{"compound": "Na4HgP2", "space_group": "R-3m", "system": "+1.5% uniaxial strain along [0001]", "method": "PBEsol+D3(BJ)", "electron effective mass m* [m_e]": 0.21}
{"compound": "Ge2ZnO3", "space_group": "P2_1/m", "method": "HLE16", "electron effective mass m* [m_e]": 1.50}
{"compound": "GaBN2", "space_group": "P3m1", "method": "DFT-LDA", "electron effective mass m* [m_e]": 0.40}
{"compound": "Cs3Rb2CuSbP", "space_group": "R3m", "method": "PBEsol+D3(BJ)", "electron effective mass m* [m_e]": 0.20}
{"compound": "Cs3MnO4", "space_group": "I-42m", "system": "on the lattice of Cs3ReO4", "method": "HSE06 hybrid DFT", "remark": "doubtful", "electron effective mass m* [m_e]": 1.92}
{"compound": "Sn2H2Cl4", "space_group": "P2_1/c", "method": "r2SCAN+rVV10", "remark": "doubtful", "electron effective mass m* [m_e]": 1.55}
{"compound": "CdZrN2", "space_group": "P3m1", "system": "on the lattice of ZnZrN2", "method": "HSE06 hybrid DFT", "electron effective mass m* [m_e]": 0.43}
{"compound": "Sr2MgH6", "space_group": "P-3m1", "method": "WC", "remark": "doubtful", "electron effective mass m* [m_e]": 0.40}
{"compound": "Ba2BiCl", "space_group": "R-3m", "method": "SCAN+rVV10", "electron effective mass m* [m_e]": 0.39}
{"compound": "C9H5N", "space_group": "P-1", "system": "+1.5% biaxial strain in the (010) plane", "method": "r2SCAN+D3(BJ)", "remark": "doubtful: the cell may not be fully relaxed", "electron effective mass m* [m_e]": 2.36}
{"compound": "ordered Ba0.5Sr0.5ZrO3", "space_group": "Amm2", "system": "-1% biaxial strain in the (100) plane", "method": "mBJ", "remark": "doubtful: the result may have an error that comes from the set-up or the analysis", "electron effective mass m* [m_e]": 0.60}
{"compound": "Cs6BiSbSe6", "space_group": "R3m", "method": "mBJ", "electron effective mass m* [m_e]": 0.80}